[r2SCAN with HSE06 band edges] orthorhombic zirconium dioxide (space group No. 29), Na interstitial defect (remark: further charges may be stable): zero phonon line (hole capture at charge 0) = 4.85 eV, relaxation energy (hole capture at charge 0) = 0.98 eV, mean phonon energy (hole capture at charge 0) = 61 meV, lower bound on the Huang Rhys factor (hole capture at charge 0) = 16.2, classical barrier to nonradiative capture (hole capture at charge 0) = 3.79 eV, emission peak if radiative (hole capture at charge 0) = 3.87 eV
[DFT-r2SCAN] SrCaPt (space group Pnma), (101) surface, ending in SrPt over Sr: tensile surface stress averaged over directions = 0.6 N/m